{"compound": "alpha-quartz SiO2", "space_group": "P3_221", "system": "lithium–nitrogen defect pair (Li(i)–N(O)), net spin 1 μB at charge -1 and 0 μB at charge -2, in a metastable form at charge -2", "method": "DFT-HSE06", "remark": "one charge is never the lowest (negative U); the pair isn't bound at some charges; from an extrapolated curve; such barriers missed their lab check, and real ones can be far lower", "electron capture barrier from Marcus theory (initial charge state -1) [eV]": 0.27}
{"compound": "hexagonal La2O3", "system": "lanthanum-site carbon, net spin 1 μB at charge +2 and 0 μB at charge +1", "method": "DFT-r2SCAN", "remark": "the same atoms are lower as another defect; from an extrapolated curve; such barriers missed their lab check, and real ones can be far lower", "electron capture barrier from Marcus theory (initial charge state +2) [eV]": 2.15}
{"compound": "m-ZrO2", "system": "zirconium-site iron, net spin 4 μB at charge 0 and 5 μB at charge -1", "method": "DD-r2SCAN", "remark": "the spin is unsure; the host also self-traps holes; such barriers missed their lab check, and real ones can be far lower", "hole capture barrier from Marcus theory (initial charge state -1) [eV]": 0.00}
{"compound": "4H-SiC", "space_group": "P63mc", "system": "Ti on Si's site next to interstitial H, on the quasi-cubic site of Si, net spin 0 μB at charge +1 and 1 μB at charge 0", "method": "DD-r2SCAN", "remark": "one charge is never the lowest (negative U); one vibration describes it poorly; such barriers missed their lab check, and real ones can be far lower", "electron capture barrier from Marcus theory (initial charge state +1) [eV]": 0.15}
{"compound": "ordered Hf0.5Zr0.5O2", "space_group": "Pc", "system": "hydrogen–aluminum defect pair (H(i)–Al(Zr)), net spin 1 μB at charge -1 and 0 μB at charge -2, in a metastable form at charge -2", "method": "DD-r2SCAN", "remark": "one charge is never the lowest (negative U); from an extrapolated curve; such barriers missed their lab check, and real ones can be far lower", "electron capture barrier from Marcus theory (initial charge state -1) [eV]": 0.09}
{"compound": "α-Al2O3", "space_group": "R-3c", "system": "vacancy–carbon defect pair (Vac(O)–C(Al)), net spin 1 μB at charge 0 and 2 μB at charge -1", "method": "HISS", "remark": "it has rearranged away from the named sites; one charge is never the lowest (negative U); the same atoms are lower as another defect; the carrier changes its orbital on the way; one vibration describes it poorly; such barriers missed their lab check, and real ones can be far lower", "electron capture barrier from Marcus theory (initial charge state 0) [eV]": 0.13}
{"compound": "hafnium oxide (HfO2)", "space_group": "Pca2_1", "system": "hafnium-site aluminum, net spin 1 μB at charge 0 and 0 μB at charge -1", "method": "DFT-HSE06", "remark": "the same atoms are lower as another defect; from an extrapolated curve; such barriers missed their lab check, and real ones can be far lower", "electron capture barrier from Marcus theory (initial charge state 0) [eV]": 2.45, "hole capture barrier Eb (classical, CCD, initial charge state q = -1) [eV]": 0.01, "hole capture barrier from Marcus theory (initial charge state -1) [eV]": 0.02}
{"compound": "bixbyite In2O3", "system": "indium-site silver, on the In site with 6 O neighbours at a mean 2.18 Å, net spin 1 μB at charge +1 and 0 μB at charge 0, in a metastable form at charge 0", "method": "DFT-HSE06", "remark": "a lower electronic state was found; the host also self-traps holes; such barriers missed their lab check, and real ones can be far lower", "hole capture barrier from Marcus theory (initial charge state 0) [eV]": 0.01}
{"compound": "cubic Y2O3", "space_group": "Ia-3", "system": "yttrium vacancy defect, on the Y site with 6 O neighbours at a mean 2.28 Å, net spin 2 μB at charge +1 and 1 μB at charge 0", "method": "HISS", "remark": "the carrier changes its orbital on the way; such barriers missed their lab check, and real ones can be far lower", "electron capture barrier from Marcus theory (initial charge state +1) [eV]": 2.16}
{"compound": "diamond cubic Si", "space_group": "Fd-3m", "system": "carbon–platinum defect pair (C(i)–Pt(Si)), net spin 1 μB at charge +1 and 0 μB at charge 0, in a metastable form at charge 0", "method": "DFT-r2SCAN", "remark": "the same atoms are lower as another defect; a lower electronic state was found; other motions may carry the capture; such barriers missed their lab check, and real ones can be far lower", "electron capture barrier from Marcus theory (initial charge state +1) [eV]": 0.96}
{"compound": "wurtzite AlN", "space_group": "P63mc", "system": "Os on Al's site, net spin 1 μB at charge +2 and 0 μB at charge +1", "method": "DD-r2SCAN", "remark": "such barriers missed their lab check, and real ones can be far lower", "hole capture barrier from Marcus theory (initial charge state +1) [eV]": 0.46}
{"compound": "beta-Ga2O3", "system": "gallium-site tantalum, on the Ga site with 6 O neighbours at a mean 2.00 Å, net spin 0 μB at charge +2 and 1 μB at charge +1", "method": "HISS", "remark": "the host also self-traps holes; such barriers missed their lab check, and real ones can be far lower", "hole capture barrier from Marcus theory (initial charge state +1) [eV]": 2.25}
{"compound": "zincblende GaP", "system": "hydrogen interstitial, net spin 1 μB at charge 0 and 0 μB at charge -1, in a metastable form at charge 0", "method": "DD-r2SCAN", "remark": "one charge is never the lowest (negative U); such barriers missed their lab check, and real ones can be far lower", "hole capture barrier from Marcus theory (initial charge state -1) [eV]": 0.04}
{"compound": "cubic AlAs", "system": "aluminum vacancy defect, net spin 2 μB at charge +1 and 3 μB at charge 0, in a metastable form at charge +1", "method": "DFT-r2SCAN", "remark": "the same atoms are lower as another defect; may be a broken-symmetry spin state; the spin is unsure; one charge would lose its carrier to a band; from an extrapolated curve; such barriers missed their lab check, and real ones can be far lower", "hole capture barrier from Marcus theory (initial charge state 0) [eV]": 0.13}